compound, space group, theory, reflectance at a wavelength of 450 nm [%], reflectance at a wavelength of 550 nm [%], reflectance at a wavelength of 633 nm [%], reflectance at a wavelength of 650 nm [%]
Ca2Rh4Sn3, Cmce, DFT (r2SCAN), 49, 55, 59, 60